{"compound": "pristine copper (100) substrate", "system": "surface Cu atom (bonded to 8 Cu, and to C and W of the adsorbate; 0.1 Å above the adsorbate-free surface's top heavy atom; one of 4 alike) beside reacted W(CO)6 (split into C5O5W (on Cu) and CO (on Cu)), at a coverage of 0.99/nm²", "method": "r²SCAN ΔSCF on r²SCAN+rVV10 geometries", "remark": "its lab check passed, but had no case like this; other products may be lower", "binding energy of the Cu 2p3/2 photoemission line (zero at the Fermi level, calibrated using one measured line) [eV]": 932.79, "binding energy offset of the copper 2p3/2 photoemission peak from the substrate's own peak [eV]": -0.01, "initial-state part of BE(Cu 2p3/2) − BE(substrate Cu 2p3/2) [eV]": -0.12, "Cu 2p3/2 core-level shift from the substrate line (final-state part only) [eV]": 0.11}